First-principles data

compound & case & theory & remark & rate of uptake on bare silicon normalised to that on Al$_{2}$O$_{3}$ (log10 of the ratio, 250 °C) & rate of uptake on bare silicon normalised to that on Al$_{2}$O$_{3}$ (log10 of the ratio, 400 °C) & rate of uptake on bare silicon normalised to that on Al$_{2}$O$_{3}$ (log10 of the ratio, 550 °C) \\
\hline
clean Si(100)-p(2×2) with buckled dimers vs. amorphous Al$_{2}$O$_{3}$ with 7.2 OH/nm² & initial uptake of SnCl4 with no inhibitor, P$_{prec}$ = 10 Pa & transition-state theory on r2SCAN+rVV10 (no better than guessing on published processes) & this method missed its lab check on sticking probabilities; first steps on ideal surfaces, not a film's selectivity; one patch of a glass that a learned potential made; the slab has a lower form; this approach missed its lab check on selectivity; uptake on bare Si may be too high & 0.0 & 0.0 & 0.3 \\